Simulation summary

transition-state theory on rev-vdW-DF2 run on a single Sb adatom on monolayer 1T-PtSe2 (remark: the same calculation in r2SCAN+rVV10 missed its lab check on barriers; the prefactor is assumed, and may be tenfold off) finished: per-path rate constant for hopping in the lowest-barrier direction at 25 °C = 400 s⁻¹, per-path rate constant for hopping in the lowest-barrier direction at 100 °C = 56000 s⁻¹, per-path rate constant for hopping in the lowest-barrier direction at 250 °C = 1.7e+07 s⁻¹, per-path rate constant for hopping in the lowest-barrier direction at 400 °C = 4.3e+08 s⁻¹
RPBE run on isolated Pt adatom on Co(0001) under 1.5% biaxial compressive strain finished: closest Co separation at the diffusion saddle point (lowest-barrier hop) = 2.40 Å, zTS − z_top(clean) for the lowest-barrier hop = 1.98 Å, Bader charge in the transition state (TS) of the easiest hop = -0.48 e, absolute value of the Hirshfeld-projected spin moment on the adatom, easiest-hop TS = 0.54 μ_B
ωB97M-V/SMD//B3LYP-D4 run on breaking of the Si–C bond in SiF₃-CH₂Si(OH)₃ (model cluster for SiC or SiCO) by aqueous HF, with 3 extra explicit water molecules and 1 M etchant, via an associative route (remark: this method missed its lab check) finished: E_elec(RC) rel. to isolated reactants = -35.9 kJ/mol, electronic energy ΔE of transition state 1 (hydrogen transfer and Si–F bond formation) referenced to the free reactants = -26.5 kJ/mol, electronic energy of the intermediate adduct with respect to the isolated reactants = -56.5 kJ/mol, electronic energy of the second transition state relative to the separated reactants (Si-O forms, Si-C breaks and H transfer) = 78.5 kJ/mol, electronic energy of the product complex relative to the isolated reactants = -148.7 kJ/mol
hybrid DFT (HSE06) run on 3C-SiC, substitutional magnesium on the silicon site (Mg_Si), 3C polytype, charge 0, spin 1, about C3v symmetry, nucleus: C with 3 Si at 1.82 Å and 1 Mg at 2.04 Å, 3.44 Å from the atom with the most spin finished: ¹³C isotropic hyperfine parameter a_iso = -2.93 MHz, dipolar part of the ¹³C hyperfine interaction, (A∥ − A_iso)/2 = -0.43 MHz, Voronoi spin population of the atom = 0.010 electrons, s-projected spin magnetization within the atom's PAW sphere = -0.001 electrons, p-orbital spin population in the atom's PAW sphere = 0.007 electrons
r2SCAN+rVV10 run on HfF₄ in amorphous form, reaction Hf* + 4 F* + 4 SiH4(g) → Hf vacancy + HfH4(g) + 4 SiH3F(g) at a top Hf atom (originally bonded to 6 F), simulation cell with a 1.39 nm² cross-section parallel to the surface (remark: this method missed its lab check on which materials etch; one site of one small amorphous model) finished: overall reaction energy per removed atom = 7.99 eV
DFT (r2SCAN) run on amorphous In-Ga-Zn-O (In:Ga:Zn = 1:1:4), O atom (bonded to 2 In and 2 Zn; 3.60 Å from the defect) at interstitial H (charge -1; as H on metal; nearest metals Zn at 1.9 Å, In at 1.9 Å, Zn at 2.2 Å, Zn at 2.5 Å and Zn at 3.2 Å) (remark: not checked against measurements; a learned potential made the glass; usually not the lowest form at this charge; includes a lasting rearrangement of the glass; without the cell's charged background, about 0.2 eV higher per unit of positive charge; with the core hole its sign may differ) finished: O 1s binding energy shift without final-state effects, relative to the O average in the defect-free film = -0.40 eV, O 1s BE shift (initial state only, same atom, defective minus pristine) = -0.05 eV
HSE06-D3(BJ)//r2SCAN+rVV10 with a ωB97M-V cluster correction run on SiO₂(101) (α-cristobalite, 4.9 single silanols/nm²), reaction O-GeMe3* + H → O-GeMe2* + CH4 (ligand's removal by a hydrogen atom; following O-H* + GeMe4 → O-GeMe3* + CH4; the grafted Ge is bonded to one O of the surface), calculated in a cell of 1.63 square nanometers (remark: not checked against measurements) finished: activation energy from the adsorbed state = 0.83 eV, ΔETS (vs. separated reactants) = 0.85 eV, Ea,rev (from adsorbed products) = 2.14 eV, overall ΔE‡ including the desorption step (greatest rise from any state to any that follows it) = 0.85 eV
DFT (r2SCAN) run on hexagonal NbN (No. 187), Niᵢ diffusion finished: Bader charge on Ni at the saddle point = -0.09 e, transition-state nickel magnetic moment = 0 μ_B, relaxation volume at the saddle point = 17.2 Å³, minimum Ni-N distance at the transition state = 1.64 Å, minimum Ni-Nb distance at the transition state = 2.09 Å
RPBE//r2SCAN+rVV10 run on α-AlF₃(112̄0) surface, reaction Al(C2H5)* + F* + C2H6(g) → Al(C2H5)2* + HF(g) at a top Al atom (originally bonded to 5 F), simulation cell with a 1.39 nm² cross-section parallel to the surface (remark: not checked against measurements; a state may be metastable) finished: reaction energy of ligand uptake = 3.49 eV
LAK on r2SCAN geometries run on amorphous form of Ga₂O₃, Ga atom (bonded to 5 O at 1.84 to 1.98 Å), defect-free quenched configuration #7 (remark: such values missed their lab check; a learned potential made the glass) finished: ⁷¹Ga quadrupolar coupling constant C_Q = -17.0 MHz
r2SCAN with HSE06 band edges run on zinc-blende BP (F-43m), Rh on B's site, in the growth that favours it most, with chemical potentials relative to the elements of -0.95 eV for Rh and -0.33 eV for B (remark: not converged with the cell's size; not checked against measurements) finished: formation energy at the VBM for charge state 0 = 3.58 eV
RPBE run on CoAl (Pm-3m), in uniaxial strain normal to (111), lateral lattice held (remark: not checked against measurements) finished: theoretical strength σth without Poisson contraction (uniaxial strain, first Cauchy stress peak) = 29.2 GPa, engineering tensile strain at peak stress = 27 %
binary-encounter-Bethe (BEB) theory on G0W0 levels//ωB97X-D3(BJ) run on gaseous YCl2(NHtBu), name: (tert-butylamido)dichloroyttrium (remark: not checked against measurements) finished: peak value of the total electron ionisation cross-section Q_ion = 25.6 Å², electron energy at the peak of the ionisation cross section = 70 eV
DFT (r2SCAN) run on zinc-blende CdTe (No. 216), fluorine–vacancy defect pair (F_Te–V_Cd), q = +1 finished: average net Bader charge of 2 cadmium atoms at a distance of 5.4 Å from the defect centre = 0.57 e, atoms-in-molecules (AIM) charge of one tellurium atom 5.4 Å from the defect's center = -0.58 e, atoms-in-molecules (AIM) charge of one cadmium atom 6.2 Å from the defect's center = 0.59 e, average net Bader charge of 2 cadmium atoms at a distance of 6.5 Å from the defect centre = 0.59 e
DFT (r2SCAN) run on Cr at the (21-31) twin boundary in hcp Ru, one solute atom per 0.93 nm² (remark: not checked against measurements; the host has moments that may be an artifact) finished: E_seg^FS (substitutional site in bulk Ru → most stable site on either fracture surface, negative = bound) = -0.75 eV
DFT (r2SCAN) run on N on O's site with added H near the interface of amorphous Al2O3 on amorphous In3GaZn2O8, 6.9 Å into the amorphous In3GaZn2O8 from interface 1 (remark: one site in one model; the glass itself may hold the carrier; includes a wider rearrangement of the stack; an unsure charge correction; its depth differs with its charge; the same calculation in HSE06 missed its lab check) finished: +6/+5 trap level above the valence band edge of amorphous In₃GaZn₂O₈ = 0.64 eV, +5/0 trap level above the valence band edge of amorphous In₃GaZn₂O₈ = 0.67 eV